According to PET-MAD-S 1.6 (machine-learned potential), Cd6S2SeTe3 (Cm) (-1% biaxial strain in the (001) plane) has a V/N of 30.3 Å3/atom.